Simulation summary

| Formula | Symmetry | Method | Result |
|---|---|---|---|
| Al₈Zn₃CdS₁₆ | R3m, No. 160 | r²SCAN | in-plane (ab) electron effective mass 0.45 m0; me* along c 0.48 m0 |
| PbSCl | C2/m | r2SCAN+rVV10 | me* (9° from c*) 0.64 m0; effective electron mass at 9° to the a direction 0.80 m0; electron effective mass along b 0.85 m0 |
| CePb₂KBr₈ | P2/m, No. 10 | r2SCAN+U | conduction-band effective mass along the [101] axis 11 m0; electron mass 3° off the [101̄] direction 42 m0 |
| α-LiNH2 | I-4 | r²SCAN | in-plane (ab) electron effective mass 0.58 m0; me* along c 0.56 m0 |
| C₆H₆BClO₂ | P2₁/c, No. 14 | r2SCAN+rVV10 | me* along c 1.6 m0; electron effective mass along b 6.6 m0; electron effective mass perpendicular to the bc plane 28 m0 |
| CuNaF₃ | P2₁/c, No. 14 | r²SCAN | me* (2° from c*) 3.9 m0; electron effective mass along b 7.2 m0; effective electron mass at 2° to the a direction 16 m0 |
| GaHgSCl | P3m1, No. 156 | r2SCAN+rVV10 | in-plane (ab) electron effective mass 0.23 m0; me* along c 0.35 m0 |
| IrAlScO₆ | P3̄1c, No. 163 | r²SCAN | in-plane (ab) electron effective mass 8.0 m0; me* along c 7.3 m0 |
| ReCoO₄ | Cmmm, No. 65 | r2SCAN+U | me* along c 0.53 m0; electron effective mass along b 1.7 m0; conduction-band effective mass along a 5.0 m0 |
| BaBi₂CoO₁₀P₂ | P2₁/c, No. 14 | r2SCAN+U | electron effective mass along b 0.71 m0; me* along c 2.5 m0; electron effective mass perpendicular to the bc plane 49 m0 |
| NpAuNaSe₃ | Cmcm, No. 63 | r2SCAN+rVV10 | conduction-band effective mass along a 2.6 m0; me* along c 4.2 m0; electron effective mass along b 12 m0 |
| TlSrSCl | R3m | r2SCAN+rVV10 | in-plane (ab) electron effective mass 1.2 m0; me* along c 2.4 m0 |
| VSb(PO4)2 | P21/m | r2SCAN+U | electron effective mass along b 2.0 m0; conduction-band effective mass along a 10 m0 |
| BaZn2P2 | Pnma | r²SCAN | electron effective mass along b 0.18 m0; conduction-band effective mass along a 0.76 m0; me* along c 0.96 m0 |
| SnSc₂Se₄ | C2/m, No. 12 | r2SCAN+rVV10 | effective electron mass at 6° to the a direction 0.26 m0; electron effective mass along b 0.53 m0; me* (6° from c*) 0.70 m0 |
| KBaScF6 | P-31c | r²SCAN | in-plane (ab) electron effective mass 0.79 m0; me* along c 0.64 m0 |
| In₂AsP | P4̄m2, No. 115 | r2SCAN+rVV10 | in-plane (ab) electron effective mass 0.049 m0; me* along c 0.050 m0 |
| Sn₄O₉P₂ | P2₁/c, No. 14 | r²SCAN | me* at 5° from c 1.0 m0; electron effective mass along b 2.1 m0; mn* at 5° to the bc-plane normal 3.2 m0 |
| IrLa₂K₂O₇ | R3̄c, No. 167 | r²SCAN | in-plane (ab) electron effective mass 5.2 m0 |
| CaYbCN₂I₂ | Cm, No. 8 | r2SCAN+rVV10 | mn* at 2° to the bc-plane normal 0.40 m0; electron effective mass along b 1.4 m0; me* at 2° from c 2.1 m0 |
| Au₃K₂CsP₂ | R3̄m, No. 166 | r2SCAN+rVV10 | in-plane (ab) electron effective mass 0.24 m0; me* along c 0.46 m0 |
| C₁₂H₈CdN₁₀S₂ | Aea2, No. 41 | r2SCAN+rVV10 | conduction-band effective mass along a 1.8 m0; me* along c 1.8 m0 |
| beta-Mg₃As₂ | P3̄m1, No. 164 | r²SCAN | in-plane (ab) electron effective mass 0.36 m0; me* along c 0.25 m0 |
| C11H15NO3 | P-1 | r2SCAN+rVV10 | mn* at 30° to the bc-plane normal 2.5 m0; electron mass 7° off the [11̄1] direction 3.2 m0; effective mass of electrons at an angle of 20° to the crystallographic b axis 33 m0 |